First-principles data

rVV10 gives ScSbSeTe2 (R3m) (remark: without LO-TO splitting) a highest optical phonon frequency at Γ of 231 1/cm.

PBE gives a neutral interstitial H atom in α-diplatinum silicide (24-atom cell, Si-rich) (remark: doubtful: it includes the strain energy of another functional's geometry) a formation enthalpy of 1.29 eV.